First-principles data

1. Ni adsorbed on free-standing monolayer 1T-HfS2: HSE06 (remark: such sites, shapes and spins missed their lab check) height of the Ni atom above the sheet's outer atomic plane (charge +1) 0.65 Å, Bader charge of the Ni atom (charge +1) 0.55 e, net spin moment (charge 0) 0.0 μB, distance from the Ni atom to its nearest neighbour, S (charge 0) 2.17 Å, height of the Ni atom above the sheet's outer atomic plane (charge 0) 0.36 Å, Bader charge of the Ni atom (charge 0) 0.16 e
2. Ni adsorbed on free-standing single-layer 2H-MoTe2: HSE06 (remark: the same atoms are lower as another defect; such sites, shapes and spins missed their lab check) height of the Ni atom above the sheet's outer atomic plane (charge 0) 0.97 Å, Bader charge of the Ni atom (charge 0) -0.09 e